{"formula": "CaO4S", "sg": "I222", "xc": "PBE0", "formation energy [eV per atom]": -2.29, "measured": "CaO4S (orthorhombic, Cmcm): formation enthalpy = -1434.1 kJ/mol (298 K)"}
{"formula": "O6TcV", "sg": "P1", "xc": "r2SCAN meta-GGA", "formation energy [eV per atom]": -1.79}
{"formula": "RuO2", "sg": "P42/mnm", "xc": "DFT (PBEsol)", "formation energy [eV per atom]": -1.11, "measured": "formation enthalpy = -305 kJ/mol (tetragonal, 298 K)"}
{"formula": "CdGa2Ge2Te2Br2", "sg": "P-3m1", "xc": "r2SCAN+D4", "formation energy [eV per atom]": -0.54}
{"formula": "Al2GaInZn", "sg": "I4mm", "xc": "r2SCAN meta-GGA", "formation energy [eV per atom]": 0.07}
{"formula": "Br4CaSb2Sn", "sg": "P21/m", "xc": "r2SCAN+rVV10", "formation energy [eV per atom]": -1.13}
{"formula": "BaHgO2", "sg": "P21212", "xc": "r2SCAN+rVV10", "formation energy [eV per atom]": -1.77}
{"formula": "PbS2Se2Sn3", "sg": "Pm", "xc": "rev-vdW-DF2", "formation energy [eV per atom]": -0.51}